DFT results

crystal; symmetry; case; theory; remark; result
Cu3O; P-31m, trigonal; under an applied pressure of 3 GPa; r2SCAN+D4; -; N(E) within ~0.2 eV of EF 0.203 states/eV per atom
Hf3NbCN3; Pmm2, orthorhombic; -; DFT (PBEsol); doubtful: the k-mesh, or the interpolation on it, may be too coarse; N(E) within ~0.2 eV of EF 0.299 states/eV per atom
WTaS3Se; P3m1, trigonal; -; rVV10; -; N(E) within ~0.2 eV of EF 0.443 states/eV per atom
trigonal BaSi2; P-3m1; -1.2% uniaxial strain along [0001]; DFT (PBEsol); -; "N(E) within ~0.2 eV of EF 0.394 states/eV per atom; average Fermi velocity 5.858 10⁵ m/s; elastic strain energy 0.593 meV per atom; axial stress under uniaxial loading (tensile positive) -0.739 GPa"